Computed values

TaWN<sub>2</sub> (space group P-6m2), (11-20) surface, d<sub>slab</sub> = 7.2 Å
functional: rev-vdW-DF2
workfunction: 4.83 eV

FeB-type TiSi (space group Pnma)
functional: GGA-PBEsol
DOS within ~0.2 eV of E<sub>F</sub>: 0.287 states/eV per atom

vacancy-ordered double perovskite Cs<sub>2</sub>SnCl<sub>6</sub>, chromium substituting for tin, sublattice concentration 1/4
functional: r²SCAN
cell spin magnetic moment: 2 μB
largest local magnetic moment (spin contribution): 2.098 μB

In2Ga3P5 (space group Cm), (010) surface, 4.0 Å film
functional: GGA-PBE
theoretical energy gap: 1.88 eV
experiment: Ga0.6In0.4P (alloy, F-43m): optical gap = 1.85 eV (continuous film 3-3.5 nm thick on GaP(111), ion-implanted and annealed, light absorption edge extrapolation)

CdHgZn<sub>2</sub>S<sub>4</sub> (space group P3m1), (11-20) surface, d<sub>slab</sub> = 8.0 Å
functional: vdW-DF-cx
ionization energy: 5.85 eV

SiGe (space group P3m1), neutral germanium vacancy, 36-atom simulation cell, Si-rich chemical potentials
functional: GGA-PBE
remark: doubtful: it includes the strain energy of another functional's geometry
formation energy E<sub>f</sub>: 2.62 eV

CSi<sub>3</sub> (space group R-3m), phosphorus substituting for carbon, sublattice concentration 1/8
functional: rSCAN
DOS within ~0.4 eV of E<sub>F</sub>: 0.143 states/eV per atom

In<sub>5</sub>P<sub>3</sub>As<sub>2</sub> (space group Cm), germanium substituting for arsenic (site 2 of 2), sublattice concentration 1/6
functional: GGA-PBEsol
ΔE<sub>sub</sub>: 1.16 eV

TiNiGe<sub>2</sub>, slab cut parallel to the (110) plane, with a thickness of about 10 Å, orientation given in the ordered crystal's own axes
functional: GGA-PBE
DOS within ~0.2 eV of E<sub>F</sub>: 0.655 states/eV per atom

Hg<sub>2</sub>Al<sub>3</sub>InTe<sub>8</sub> (space group C2)
functional: MACE-MPA-0+D3(BJ) (machine-learned potential)
K<sub>0</sub>: 34 GPa

GeAsSe, neutral arsenic vacancy in a sheet, 24-atom supercell
functional: GGA-PBEsol
remark: doubtful
workfunction: 4.63 eV

Cd<sub>2</sub>HgCl<sub>6</sub> (space group C2/m), 2D slab, 2 layers thick
functional: PBEsol+D3(BJ)
ionization energy: 7.68 eV